DFT results

[HSE06] cubic GaW3 [Pm-3n]: calculated band gap = 0.0 eV
[HLE16] rhombohedral ZrZnF6 [R-3], [0001] axis strained uniaxially by -0.8%: calculated band gap = 6.9 eV
[LDA+U] orthorhombic AlNi2La2 [Immm]: calculated band gap = 0.0 eV
[r²SCAN50] hexagonal GaS, under uniaxial strain of -2.25% in the [0001] direction, other dimensions fixed: calculated band gap = 4.4 eV [lab value: unstrained GaS (P63/mmc): band gap = 2.5 eV]